- CaMg2Ga2 intermetallic (I4/mmm, no. 139): HSE12s computed E_g 0.00 eV
- AuInSe2 (gold indium selenide) (R-3m, no. 166): DFT (LDA) computed E_g 0.00 eV
- Sc3CoNiPt intermetallic (I4/mmm, no. 139): DFT (LDA) computed E_g 0.00 eV
- Ba2NiAuAs2 (barium nickel gold arsenide) (P-6m2, no. 187): sX-LDA computed E_g 0.00 eV
- BaSr intermetallic (Pm-3m, no. 221): DFT (LDA) computed E_g 0.00 eV
- Sn2GeC5 (Pm): DFT-HSE06 computed E_g 0.00 eV
- ZnAl4As4S (R3m, no. 160), (0001) biaxial strain, ε = +1.6%: HISS computed E_g 2.51 eV
- TiMoHfC3 (titanium molybdenum hafnium carbide) (P3m1, no. 156): sX-LDA computed E_g 0.00 eV